Calculated properties

DFT (r2SCAN) predicts that a neutral Ag-on-As antisite defect (site 2 of 2) in Ba8AgAs5 in I-4 (simulation box of 28 atoms) has a net spin magnetization integrated over the cell of 2 μ_B and a largest atomic spin magnetic moment of 0.162 μ_B. DFT (r2SCAN) gives a Fe substitutional on Ga in indium gallium zinc oxide in R3m (1 out of 7) a net spin magnetization integrated over the cell of 5 μ_B and a largest atomic spin magnetic moment of 3.951 μ_B. DFT-PBEsol predicts that a Hf substitutional on Ti in TiCo2Al2 in I4/mmm (1 out of 5) has a net spin magnetization integrated over the cell of 12.86 μ_B and a largest atomic spin magnetic moment of 1.334 μ_B. r²SCAN+D3(BJ)-ATM gives a Nb substitutional on Zn in stannite Cu2ZnSiTe4 (1 out of 4) (remark: doubtful: the moment doesn't fit the electron count, so bands are partly filled on this k-mesh) a net spin magnetization integrated over the cell of 1.148 μ_B and a largest atomic spin magnetic moment of 0.941 μ_B. r²SCAN+rVV10 gives Au substituting for Tl (site 1 of 2) in KTl in P63/mmc (1 in 16) (remark: doubtful) a net spin magnetization integrated over the cell of 2 μ_B. LDA+U predicts that a Fe substitutional on Mg in MgLa2GeO6 in R-3 (1 out of 4) has a net spin magnetization integrated over the cell of 3.999 μ_B and a largest atomic spin magnetic moment of 3.745 μ_B. SCAN+rVV10 predicts that a Ga substitutional on As in Ca3AsP2 in P-62m (1 out of 6) has a net spin magnetization integrated over the cell of 2 μ_B and a largest atomic spin magnetic moment of 0.347 μ_B. DFT (r2SCAN) gives a vanadium substitutional on As (6-fold site) in monoclinic diarsenic tritelluride (1 out of 12) a net spin magnetization integrated over the cell of 2 μ_B and a largest atomic spin magnetic moment of 2.083 μ_B. r²SCAN+rVV10 predicts that a neutral Ga-on-Mn antisite defect in Mg2MnGaN4 in Pmn21 (simulation box of 32 atoms) has a net spin magnetization integrated over the cell of 4 μ_B and a largest atomic spin magnetic moment of 1.598 μ_B. DFT-PBEsol predicts that a P substitutional on O in cubic barium zirconium oxide in Pm-3m (8.33% P-doped) has a net spin magnetization integrated over the cell of 1 μ_B and a largest atomic spin magnetic moment of 0.436 μ_B. r²SCAN+rVV10 predicts that a neutral Fr-site vacancy (8-fold site) in Fr2AsP2 in Fmmm (simulation box of 30 atoms) has a net spin magnetization integrated over the cell of 0.976 μ_B and a largest atomic spin magnetic moment of 0.054 μ_B. DFT (r2SCAN) gives a P substitutional on Zn in zinc monoselenide (1 out of 16) a net spin magnetization integrated over the cell of 0.990 μ_B and a largest atomic spin magnetic moment of 0.429 μ_B. mBEEF predicts that a Bi substitutional on Si in KYSiS4 in P21 (1 out of 4) has a net spin magnetization integrated over the cell of 0.998 μ_B and a largest atomic spin magnetic moment of 0.252 μ_B. DFT-PBEsol gives Se substituting for Br (site 1 of 2) in Li2BrI in Cm (1 in 12) a net spin magnetization integrated over the cell of 1 μ_B and a largest atomic spin magnetic moment of 0.489 μ_B. DFT-PBEsol predicts that a Cu substitutional on Mg in barium magnesium tetrafluoride in Cmc21 (1 out of 4) has a net spin magnetization integrated over the cell of 1 μ_B and a largest atomic spin magnetic moment of 0.727 μ_B. DFT (r2SCAN) predicts that a neutral K self-interstitial in KAgZrF6 in P312 (simulation box of 27 atoms) has a net spin magnetization integrated over the cell of 1 μ_B and a largest atomic spin magnetic moment of 0.154 μ_B. DFT-PBEsol gives a neutral K-site vacancy in potassium aurate(III) in Cmcm (simulation box of 48 atoms) (remark: doubtful: the moment doesn't fit the electron count, so bands are partly filled on this k-mesh) a net spin magnetization integrated over the cell of 0.775 μ_B and a largest atomic spin magnetic moment of 0.030 μ_B. r²SCAN+rVV10 predicts that a Bi substitutional on Sn in Sr4SnO6 in R-3c (1 out of 4) has a net spin magnetization integrated over the cell of 1 μ_B and a largest atomic spin magnetic moment of 0.146 μ_B. SCAN gives a neutral Ag-site vacancy (site 2 of 2) in Ag2TlBiCl6 in R3 (simulation box of 30 atoms) (remark: doubtful) a net spin magnetization integrated over the cell of 0.375 μ_B and a largest atomic spin magnetic moment of 0.083 μ_B. DFT (r2SCAN) predicts that a neutral Br-site vacancy (site 3 of 3) in Cs5Nb2S4Br9 in Immm (simulation box of 40 atoms) has a net spin magnetization integrated over the cell of 1 μ_B and a largest atomic spin magnetic moment of 0.725 μ_B. r²SCAN+SOC predicts that a Fe substitutional on Si in Mg2GeSiN4 in Pmn21 (1 out of 4) has a net spin magnetization integrated over the cell of 3.998 μ_B, a largest atomic spin magnetic moment of 3.208 μ_B and a highest atom-resolved orbital moment mL in absolute value of 0.004 μ_B. hybrid DFT (HSE06) gives a neutral Al-site vacancy in MnAu4Al2 in I4/mmm (simulation box of 28 atoms) (remark: doubtful) a net spin magnetization integrated over the cell of 0.137 μ_B. DD-r²SCANH predicts that a neutral Sb vacancy in K2AuSb in Cmcm (32-atom cell) has a net spin magnetization integrated over the cell of 1 μ_B and a largest atomic spin magnetic moment of 0.036 μ_B. r²SCAN+rVV10 predicts that a Fe substitutional on Ge in Cu2CdGeSe2Te2 in C2 (1 out of 4) has a net spin magnetization integrated over the cell of 4 μ_B and a largest atomic spin magnetic moment of 3.490 μ_B.